Calculated properties

| Compound | Space group | Case | Theory | Remark | Result |
|---|---|---|---|---|---|
| bare Ru(0001) | - | band of the torsion of CH3 bonded to C (the lower in wavenumber of 2 such; one mode per cell) at the reacting site after the step SiH3(NiPr2) → SiH3* + NiPr2*, 1.0 nm² cell | rev-vdW-DF2 | such values missed their lab check in r2SCAN+rVV10; the product may have lower forms | harmonic frequency ω 307 cm^-1 |
| monolayer of WSe2 | - | one impact of a neutral 35 eV Ar atom, incident along the normal, on a line that passes 0.51 Å from Se at the top and 1.48 Å from W 1.7 Å below the top, slab at 0 K, depths below the host's highest atom, negative above it | r2SCAN molecular dynamics | one trajectory, not a mean | PE gain (t = 1 fs) -0.01 eV; PE gain (t = 6 fs) 0.08 eV; PE gain (t = 11 fs) 0.95 eV; PE gain (t = 16.2 fs) 5.84 eV; PE gain (t = 23.9 fs) 21.42 eV; PE gain (t = 34.7 fs) 11.23 eV |
| C in place of Si close to the boundary between the SiO₂ film and the 4H-SiC(1-100) substrate | - | 1.3 Å deep in the 4H-SiC at interface 2, bonded to 3 C atoms and 1 O atoms | HISS | one site in one model; the same calculation in HSE06 missed its lab check | effective correlation energy U_eff at charge state 0 4.29 eV; effective correlation energy U_eff at charge state -1 -0.30 eV |
| elementary step *CH₃C(CH₂)N → *CH₂C(CH₂)N + *H on the Ni/Si-terminated (010) facet of NiSi in the cell setting with b < a < c | - | - | RPBE//rev-vdW-DF2 | - | intrinsic activation energy of the surface step, from the adsorbed reactant 0.80 eV |
| β-Ga₂O₃ | C2/m | vacancy–Ca complex (Va_Ga–Ca_Ga), on Ga bonded to 4 O at 1.84 Å on average and Ga bonded to 6 O at 2.00 Å on average, magnetization 1 μB per cell at charge +1 and 2 μB per cell at charge 0 | HSE06 + one-dimensional multiphonon theory | the same atoms are lower as another defect; the spin is unsure; may be a broken-symmetry spin state; the carrier's state changes on the way, so the curve is extrapolated; from an extrapolated curve; other routes probably dominate; such values missed their lab check badly, and real capture can be far faster | electron capture cross section by direct multiphonon emission at 300 K for the defect in charge state +1 1.2e-21 cm²; electron capture cross section by direct multiphonon emission at 150 K for the defect in charge state +1 9.4e-23 cm²; electron capture cross section by direct multiphonon emission at 450 K for the defect in charge state +1 1.7e-20 cm²; electron capture coefficient Cn at 300 K by direct multiphonon capture, initial charge state +1 2.6e-14 cm³/s; Eσ for electron capture near 300 K, initial charge state q = +1 0.15 eV |
| monoclinic HfO2 | P21/c | Sc on Hf's site next to Zr on Hf's site, charge +1, spin 1, about C1 symmetry, nucleus: O with 3 Hf at 2.04 to 2.21 Å, 2.63 Å from the atom with the most spin | PBEsol on HSE06 geometries | - | isotropic ¹⁷O hyperfine constant A_iso -5.62 MHz; A_dip(¹⁷O) (A∥ = A_iso + 2A_dip) -6.85 MHz; nuclear quadrupole coupling constant of ¹⁷O -1.61 MHz; net unpaired spin inside the atomic Voronoi polyhedron 0.110 electrons |
| amorphous phase of In-Ga-Zn-O with 2:1:2 cation stoichiometry | - | O atom (bonded to 1 In and 2 Ga at 1.84 to 2.20 Å), non-defective cell, melt-quench realization 5 | DFT (r2SCAN) | such values missed their lab check; a learned potential made the glass | C_Q(¹⁷O) 5.51 MHz; electric field gradient asymmetry parameter 0.23 |
| aqueous [Ga(C10H8N2)(H2O)4]³⁺ | - | octahedral, singlet, ligand bound by 2 ring N; ligand, in any protonation state: 2,2′-bipyridine | B3LYP-D4/C-PCM with no outer waters | - | highest harmonic frequency 3787 cm^-1 |
| reaction SiH₄* → SiH₃* + H* on Ni-terminated δ-Ni₂Si(100) (axes b < a < c) precovered with 2.9 CH₂CHCH₂ per nm² | - | in-plane cell area 1.05 nm² | optB88-vdW//rev-vdW-DF2 | the same calculation in rev-vdW-DF2 missed its lab check on clean surfaces' barriers; the layer rearranges into a higher form than its reference, and a lower one may exist; no saddle was found on the path | ΔE_max of the proposed path vs. adsorbed reactant 0.04 eV; ΔE from the separately adsorbed products to the top of the proposed path 0.12 eV; maximum energy along the proposed reaction path, relative to the gas-phase reactant -1.13 eV; highest energy along the proposed pathway minus the clean-surface value, both relative to the gas phase 0.33 eV |
| Si vacancy near the Si₄O₅N₂/Si(001) interface | - | 1.0 Å into Si from interface 1, site bonded to 1 O and 3 Si | TASK | one site in one model; one charge is only metastable; a nearby site is lower; a lower state of another sort isn't counted; the same calculation in HSE06 missed its lab check | thermodynamic charge-state transition energy (0/-1) from the top of the silicon valence band 1.15 eV |
| gaseous MoBr(CO)2 | - | name: bromodicarbonylmolybdenum | binary-encounter-Bethe (BEB) theory on G0W0 levels//ωB97X-D3(BJ) | not checked against measurements; a ground state's spin is unsure | peak value of the total electron ionisation cross-section Q_ion 15.9 Å²; incident electron energy at maximum ionization cross section 74 eV |
| amorphous indium-zinc oxide (2:1 In:Zn) | - | In atom (bonded to 5 O; 3.63 Å from the defect) at an O vacancy (charge +2; the missing O was bonded to 4 In and 1 Zn; nearest metals In at 2.3 Å, In at 2.3 Å, Zn at 2.4 Å, In at 2.4 Å and In at 2.5 Å) | LAK on r2SCAN geometries | such values missed their lab check, which had only other elements; a learned potential made the glass | ¹¹⁵In C_Q 221 MHz |